Crystal & Symmetry & System & Functional & Remark & Result \\
\hline
SrMgPtGa2 & Imm2 & - & MACE-MPA-0 (machine-learned potential) & - & formation energy from the elements -0.6 eV/atom \\
Mo2Ru5 & R-3m, rhombohedral & (11-20) surface plane, 5.4 Å thick film & DFT-r2SCAN & - & electronic DOS in a window of about ±0.2 eV centered on the Fermi energy 1.109 states/eV per atom \\
Pd4Ag & R-3m, rhombohedral & neutral V_Pd (next to 3 Ag and 9 Pd), 35-atom supercell & MS0 & - & electronic DOS in a window of about ±0.4 eV centered on the Fermi energy 1.288 states/eV per atom \\
Mn2B & I4/mcm, tetragonal & - & DFT (LDA) & - & electronic DOS in a window of about ±0.4 eV centered on the Fermi energy 0.994 states/eV per atom \\
Au2GeBi2 & P-1, triclinic & (010) surface plane, 6.0 Å thick film & DFT-HSE06 & doubtful: it includes the strain energy of another functional's geometry & surface energy γ 0.3 J/m² \\
Sc8C3O & R-3m, rhombohedral & - & DFT-r2SCAN & - & lattice parameter a 6.583 Å; lattice parameter c 16.28 Å \\
Ti3Co2Cu & P-3m1 & (10-10) surface, 7.2 Å film & DFT-r2SCAN & doubtful & magnetic moment per atom 0.1 Bohr magnetons per atom \\
Cs5F4Cl & C2/m & neutral F vacancy (site 1 of 2), 30-atom cell, from the pure elements & SevenNet-l3i5 (machine-learned potential) & - & E_f 3.9 eV \\
NpPd2Ge2 & I4/mmm, tetragonal & (100) surface plane, 8.2 Å thick film & DFT-PBEsol & - & spin polarisation in the vicinity of the Fermi level 66.22 %; max. atomic spin moment ms 3.881 μ_B \\
Sr3CoIrO6 & R-3c, rhombohedral & Rh_Ir, on 1 of 4 sublattice sites & DFT-r2SCAN & - & lattice parameter a 9.606 Å; lattice parameter c 11.01 Å; mean distance between the dopant and its 6 nearest neighbours 2.039 Å; volume change per atom -0.268 % \\
Mg2Pd5Ag5 & C2/m, monoclinic & - & DFT-PBEsol & - & formation energy from the elements -0.3 eV/atom \\
In4AlP4Sb & I-4m2 & - & DFT-PBEsol & - & wavenumber of the lowest-lying optical phonon at the Brillouin zone centre (negative if imaginary) 34.96 cm^-1 \\
Cs2NaCrF6 & Fm-3m, cubic & (110) surface plane, 12.2 Å thick film & DFT-r2SCAN & - & surface energy γ 0.4 J/m² \\
Y2Au & Pnma, orthorhombic & Cd_Au, on 1 of 8 sublattice sites & r2SCAN+SOC & - & electronic DOS in a window of about ±0.4 eV centered on the Fermi energy 0.746 states/eV per atom \\
La3Pt2 & R-3, rhombohedral & neutral Pt_La (14-fold site), 30-atom supercell & optB88-vdW & - & electronic DOS in a window of about ±0.4 eV centered on the Fermi energy 0.841 states/eV per atom \\
Hg3SeTe2 & I-4m2 & (100) surface, 6.8 Å film & DFT-PBEsol & - & VBM depth below vacuum 5.0 eV \\